DFT results

r2SCAN+rVV10 with HSE06 band edges run on In2 S1 Se2 (C2/m, no. 12), S_In, Wyckoff position 4i (0.12, 0, 0.44) (remark: The perfect crystal gains by a distortion that a defect or a carrier set off in another calculation, so it is probably unstable at 0 K, and these numbers are for the undistorted form) finished: number of unpaired electrons (q = +1) = 0.00, number of unpaired electrons (q = 0) = 1, number of unpaired electrons (q = -1) = 0.00
r2SCAN run on scheelite-type ZrGeO4, neutral V_Ge, Ge-rich growth conditions finished: change in total magnetic moment = 0.0 μ_B
r2SCAN with HSE06 band edges run on Ca2 F1 N1 (Fd-3m, no. 227), V_Ca finished: zero-phonon transition energy for electron capture by the q = -1 defect = 1.44 eV, relaxation energy E_rel (electron capture, initial charge -1) = 0.64 eV, average phonon energy ⟨ħω⟩ for electron trapping at a defect of charge -1 = 49 meV, lower bound on the HR factor for electron capture at charge -1 = 13.0, classical electron capture barrier ΔE_b (initial charge -1) = 0.26 eV, vertical emission energy for radiative electron capture by the -1 state = 0.81 eV
r2SCAN+rVV10 run on ordered Hg0.2Cd0.8S (R3m, no. 160), (11-20) facet, top layer HgCd4S5, then HgCd4S5 finished: specific surface energy = 0.54 J m-2
r2SCAN run on Cd2 O5 U1 (C2/c, no. 15), (100) facet, top layer O, then Cd, from the bulk band edges finished: valence band maximum below the vacuum level = 6.54 eV
r2SCAN run on diamond cubic Si (Fd-3m), Ga on Si's site next to P on Si's site finished: lowest energy found relative to the nearest-neighbour configuration for defects 3.85 Å apart in charge state 0 = 0.40 eV, lowest energy found relative to the nearest-neighbour configuration for defects 4.52 Å apart in charge state 0 = 0.48 eV, lowest energy found relative to the nearest-neighbour configuration for defects 5.45 Å apart in charge state 0 = 0.51 eV
r2SCAN+rVV10 run on ordered GeSe0.875S0.125 (P-1, no. 2), (001) facet, top layer 4 Ge, then 4 Se, from the bulk band edges finished: valence band maximum below the vacuum level = 4.88 eV
r2SCAN+rVV10 run on Dy3 K4 Nd1 Te8 (R-3m, no. 166) (remark: 4f levels left out) finished: calculated band gap in the presence of spin-orbit coupling = 1.22 eV
r2SCAN with HSE06 band edges run on Ca1 O1, V_Ca, in the growth environment that most promotes this defect finished: defect formation energy at mid-gap = 0.71 eV
HSE06 run on P4 Sr3 (Fdd2, no. 43), C_P, 16b site (0.08, 0.5, 1.0) finished: charge-state transition level (1+/0) referenced to the VBM = 0.99 eV, charge-state transition level (1+/0) under the CBM = 0.50 eV, charge-state transition level (0/1-) referenced to the VBM = 1.31 eV, charge-state transition level (0/1-) under the CBM = 0.19 eV
r2SCAN run on Ag1 Co2 Mg2 Zn5 (P4/mbm, no. 127), neutral V_Co, Co-rich growth conditions finished: formation energy = -0.27 eV
HSE06 run on tungstenite (WS2) (P6_3/mmc, no. 194), V_S-Re_W pair (remark: the donor level of Re_W is probably too deep) finished: E_bind for (Re_W–V_S)[1+] formed from Re_W[1+] + V_S[0] (energy released on pairing) = 0.08 eV, E_bind for (Re_W–V_S)[0] formed from Re_W[0] + V_S[0] (energy released on pairing) = 1.01 eV, E_bind for (Re_W–V_S)[1-] formed from Re_W[0] + V_S[1-] (energy released on pairing) = 1.19 eV
r2SCAN with HSE06 band edges run on Dy1 Li3 Sb2 (P-3m1, no. 164), Te_Sb, in the growth environment that most promotes this defect finished: defect formation energy at mid-gap = 0.20 eV
HSE06 run on Si2N2O (Cmc21), B on Si's site next to B on Si's site (remark: the host may rearrange around B_Si–B_Si(+1); the host may rearrange around B_Si–B_Si(0)) finished: charge-state transition level (1+/0) referenced to the VBM = 1.08 eV, charge-state transition level (1+/0) under the CBM = 5.53 eV
r2SCAN run on SrCa2O3 (P-3m1), (21-32) surface, ending in SrCa2O3 over SrCa2O3 finished: offset of occupied surface levels above the VB edge = 0.23 eV, E_CBM − E_SS (lowest unoccupied surface state) = 0.65 eV, mean in-plane tensile surface stress = 0.8 N/m
r2SCAN+rVV10 with HSE06 band edges run on ordered In0.875Al0.125P (F-43m, no. 216), V_In, crystallographic site 4a located at 0, 0, 0 (remark: further charges may be stable) finished: full width at half maximum of the emission band at room temperature for hole capture at charge 0 = 0.27 eV
r2SCAN with HSE06 band edges run on Ag2 Mo2 O7 (P-1, no. 2), F_O, Wyckoff position 2i (0.17, 0.05, 0.67) (remark: further charges may be stable) finished: E_ZPL (hole capture, initial charge 0) = 2.10 eV, lattice relaxation energy for hole capture by the 0 charge state = 0.69 eV, average vibrational quantum for hole capture by a center of charge 0 = 68 meV, Huang–Rhys factor (lower bound) for hole capture in the 0 charge state = 10.1, crossing-point barrier for nonradiative multiphonon hole capture by the center in charge state 0 = 0.72 eV, peak emission energy E_em for hole capture at charge 0 (if radiative) = 1.41 eV
r2SCAN+rVV10 with HSE06 band edges run on Zr2SeS3 (C2/m), interstitial H, in the growth that favours it most (remark: further charges may be stable) finished: defect formation energy at mid-gap = 0.75 eV
r2SCAN+rVV10 with HSE06 band edges run on Ba2 Se2 Te1 (I4/mmm, no. 139), Br_Se, in the growth environment that most promotes this defect finished: formation energy E_f of the defect with charge +1 for a Fermi level at the top of the valence band = -0.05 eV, formation energy E_f of the defect with charge 0 for a Fermi level at the top of the valence band = 0.89 eV, formation energy E_f of the defect with charge -1 for a Fermi level at the top of the valence band = 2.46 eV
r2SCAN run on Cl4 S1 Sm2 (C2/c, no. 15), (100) facet, top layer Cl, then Sm, from the bulk band edges (remark: 4f levels left out) finished: valence band maximum below the vacuum level = 7.83 eV
r2SCAN run on N6 Sc5 Ta1 (C2/m, no. 12) finished: ΔH_f = -2.08 eV/atom
HSE06 run on Se3 Tl2 (C2/c, no. 15), (001) facet, top layer a half-occupied layer of Se, then Se and Tl, from the bulk band edges finished: valence band maximum below the vacuum level = 4.88 eV
PBE0 run on monoclinic HfO2 (P2_1/c, no. 14), S_O-S_O pair (remark: a level of S_O–S_O may be missing) finished: E_bind for (S_O–S_O)[4+] formed from S_O[2+] + S_O[2+] (energy released on pairing) = 0.35 eV, E_bind for (S_O–S_O)[2+] formed from S_O[0] + S_O[2+] (energy released on pairing) = 1.38 eV, E_bind for (S_O–S_O)[0] formed from S_O[0] + S_O[0] (energy released on pairing) = 0.50 eV, E_bind for (S_O–S_O)[1-] formed from S_O[1-] + S_O[0] (energy released on pairing) = 0.58 eV
r2SCAN run on Al18 Mg3 W2 (Fd-3m, no. 227), (100) facet, top layer 2 Al, then 4 Al (out of MgAl4) and 2 Al finished: E_vac − E_F = 4.59 eV
HSE06 run on Ba8 In8 O19 (Cm, no. 8), (110) facet, top layer Ba, then O and InO, from the bulk band edges finished: E_vac − E_CBM = 1.41 eV
HSE06 run on zinc-blende Si0.5Ge0.5, O_i-P_Si pair, ordered alloy structure (remark: P_Si–O_i(+1) can rearrange into a lower defect; shallow levels aren't counted) finished: only stable defect charge = 1 e
r2SCAN+rVV10 with HSE06 band edges run on rhombohedral SbI3 (R-3, no. 148), I_i (remark: further charges may be stable) finished: number of unpaired electrons (q = +3) = 2, number of unpaired electrons (q = +1) = 0.00, number of unpaired electrons (q = -1) = 0.00
HSE06 run on B2 Ba3 O6 (R-3c, no. 167), (10-11) facet, top layer O, then BaBO, from the bulk band edges finished: valence band maximum below the vacuum level = 4.84 eV
r2SCAN run on MoSi2-type Ti2Zn (I4/mmm, no. 139), (103) facet, top layer Ti2Zn, then Ti2Zn finished: Δz of surface Zn (positive away from the slab center) = 0.02 Å
r2SCAN+rVV10 with HSE06 band edges run on Ac2 Cs2 Se6 Zr1 (C2/m, no. 12), H_i, in the growth environment that most promotes this defect finished: formation energy E_f of the defect with charge +1 for a Fermi level at the top of the valence band = 0.07 eV, formation energy E_f of the defect with charge -1 for a Fermi level at the top of the valence band = 3.39 eV
HSE06 run on Zn5Te4S (Imm2), F on S's site finished: charge-state transition level (1+/1-) referenced to the VBM = 1.23 eV, charge-state transition level (1+/1-) under the CBM = 0.74 eV
r2SCAN run on Cu2 Mg3 Sc2 (Cmmm, no. 65), neutral V_Mg, Wyckoff 2a, (x, y, z) = (0, 0, 0), Mg-rich chemical potentials finished: formation energy = 0.91 eV